tetragonal CoNi2Pt (space group P4/mmm, no. 123)
functional: r2SCAN
V/N: 12.0 Å³/atom

BaPr2Se3 (space group P-3m1)
functional: r²SCAN+rVV10
remark: 4f moments left out
net magnetization: 0.00 Bohr magnetons per atom

hexagonal Ag2O (space group P-3m1)
functional: r²SCAN+rVV10
crystal density: 9.21 g cm⁻³
signed distance to the hull of all other phases (positive above): 77 meV per atom
crystal binding energy relative to isolated atoms: 3.14 eV/atom
electronic density of states at the Fermi level N(E_F): 0.47 per eV per atom
experimental value: Ag2O (Pn-3m): density = 7200 kg/m³, or 7.2 g/cm³, cohesive energy = 849.32 kJ/mol (enthalpy of atomisation at 298 K)

TiP2O7 (space group Pba2)
functional: r²SCAN+rVV10
V/N: 13.2 Å³/atom